- alpha-quartz SiO2 [P3221], Tc on Si's site, charge -1, spin 2, about C2 symmetry, nucleus: O with 1 Si at 1.58 Å and 1 Tc at 1.96 Å, 1.96 Å from the atom with the most spin, mean of 2 alike: HSE06 hybrid DFT smallest-magnitude principal value of the ¹⁷O hyperfine tensor -2.90 MHz, intermediate-magnitude principal value of the ¹⁷O hyperfine tensor -6.69 MHz, ¹⁷O A-tensor eigenvalue of largest magnitude -11.5 MHz, core-polarisation term of the isotropic ¹⁷O HFCC 3.54 MHz
- monoclinic HfO2 [P21/c], C on O's site next to Ta on Hf's site, charge +2, spin 1/2, on the O site with 3 Hf at a mean 2.08 Å, about C1 symmetry, nucleus: O with 1 C at 1.44 Å, 1 Ta at 2.19 Å and 2 Hf at 2.22 to 2.23 Å, 1.44 Å from the atom with the most spin: HSE06 hybrid DFT smallest-magnitude principal value of the ¹⁷O hyperfine tensor 0.68 MHz, intermediate-magnitude principal value of the ¹⁷O hyperfine tensor 2.95 MHz, ¹⁷O A-tensor eigenvalue of largest magnitude -34.0 MHz, core-polarisation term of the isotropic ¹⁷O HFCC 8.67 MHz
- theta-aluminum(III) oxide, defect pair of a substitutional Mg impurity at the Al site and a substitutional Ga impurity at the Al site (Mg(Al)–Ga(Al)), charge +1, spin 1, on the Al site with 4 O at a mean 1.77 Å and the Al site with 6 O at a mean 1.93 Å, about C1 symmetry, nucleus: O with 3 Al at 1.77 to 1.87 Å, 2.63 Å from the atom with the most spin: HSE06 hybrid DFT smallest-magnitude principal value of the ¹⁷O hyperfine tensor 0.03 MHz, intermediate-magnitude principal value of the ¹⁷O hyperfine tensor 0.05 MHz, ¹⁷O A-tensor eigenvalue of largest magnitude -15.5 MHz, core-polarisation term of the isotropic ¹⁷O HFCC 4.17 MHz
- HfZrO4 [Pc], F on O's site next to Mg on Hf's site, polar orthorhombic phase, Hf and Zr in alternate (001) planes, charge 0, spin 1/2, on the O site with 1 Hf and 2 Zr at a mean 2.11 Å, about C1 symmetry, nucleus: O with 2 Hf at 2.02 to 2.21 Å and 1 Zr at 2.17 Å, 2.6 Å from the atom with the most spin: HSE06 hybrid DFT (remark: this charge is never the stable one) smallest-magnitude principal value of the ¹⁷O hyperfine tensor -1.44 MHz, intermediate-magnitude principal value of the ¹⁷O hyperfine tensor -1.68 MHz, ¹⁷O A-tensor eigenvalue of largest magnitude -38.1 MHz, core-polarisation term of the isotropic ¹⁷O HFCC 10.2 MHz
- cubic yttrium sesquioxide, defect pair of the H interstitial and a substitutional Ca impurity at the Y site (H(i)–Ca(Y)), charge -1, spin 1/2, on the Y site with 6 O at a mean 2.28 Å, about C1 symmetry, nucleus: O with 4 Y at 2.26 to 2.31 Å and 1 H at 2.50 Å, 2.5 Å from the atom with the most spin: HSE06 hybrid DFT (remark: this charge is never the stable one) smallest-magnitude principal value of the ¹⁷O hyperfine tensor -6.26 MHz, intermediate-magnitude principal value of the ¹⁷O hyperfine tensor -6.31 MHz, ¹⁷O A-tensor eigenvalue of largest magnitude -32.3 MHz, core-polarisation term of the isotropic ¹⁷O HFCC 7.21 MHz
- baddeleyite (zirconium(IV) oxide), defect pair of a substitutional N impurity at the O site and a substitutional Cl impurity at the O site (N(O)–Cl(O)), charge +1, spin 1/2, on the O site with 3 Zr at a mean 2.09 Å and the O site with 3 Zr at a mean 2.09 Å, about C1 symmetry, nucleus: O with 4 Zr at 2.19 to 2.31 Å, 2.89 Å from the atom with the most spin: HSE06 hybrid DFT (remark: this charge is never the stable one) smallest-magnitude principal value of the ¹⁷O hyperfine tensor -3.89 MHz, intermediate-magnitude principal value of the ¹⁷O hyperfine tensor -3.96 MHz, ¹⁷O A-tensor eigenvalue of largest magnitude -12.5 MHz, core-polarisation term of the isotropic ¹⁷O HFCC 2.07 MHz
- beta-gallium sesquioxide [C2/m, no. 12], defect pair of a substitutional Fe impurity at the Ga site and a substitutional Be impurity at the Ga site (Fe(Ga)–Be(Ga)), charge -1, spin 5/2, on the Ga site with 4 O at a mean 1.84 Å and the Ga site with 6 O at a mean 2.00 Å, about C1 symmetry, nucleus: O with 3 Ga at 1.87 to 2.08 Å and 1 Fe at 2.13 Å, 2.13 Å from the atom with the most spin: HSE06 hybrid DFT smallest-magnitude principal value of the ¹⁷O hyperfine tensor -6.78 MHz, intermediate-magnitude principal value of the ¹⁷O hyperfine tensor -6.84 MHz, ¹⁷O A-tensor eigenvalue of largest magnitude -14.3 MHz, core-polarisation term of the isotropic ¹⁷O HFCC 1.70 MHz
- B1 magnesium monoxide, defect pair of a substitutional Ga impurity at the Mg site and a substitutional F impurity at the O site (Ga(Mg)–F(O)), charge +1, spin 1/2, about C4v symmetry, nucleus: O with 6 Mg at 2.07 to 2.11 Å, 4.66 Å from the atom with the most spin, mean of 4 alike: HSE06 hybrid DFT (remark: this charge is never the stable one) smallest-magnitude principal value of the ¹⁷O hyperfine tensor -3.60 MHz, intermediate-magnitude principal value of the ¹⁷O hyperfine tensor -3.61 MHz, ¹⁷O A-tensor eigenvalue of largest magnitude -4.65 MHz, core-polarisation term of the isotropic ¹⁷O HFCC 0.15 MHz
- hexagonal lanthanum sesquioxide, substitutional Ti impurity at the La site (Ti(La)), charge +2, spin 1/2, about Cs symmetry, nucleus: O with 4 La at 2.37 to 2.44 Å, 2.96 Å from the atom with the most spin, mean of 2 alike: HSE06 hybrid DFT smallest-magnitude principal value of the ¹⁷O hyperfine tensor 1.19 MHz, intermediate-magnitude principal value of the ¹⁷O hyperfine tensor 1.30 MHz, ¹⁷O A-tensor eigenvalue of largest magnitude -9.02 MHz, core-polarisation term of the isotropic ¹⁷O HFCC 2.73 MHz